We ran r²SCAN+rVV10 on B2H6 adsorbed on a free monolayer of WSe2 (coverage 0.66 per nm², intact) and found that its shortest adsorbate-surface H(ads)···Se(surf) contact (non-bonded) is 3.04 Å and its largest adsorption-induced change in B-H bond length is 0.003 Å.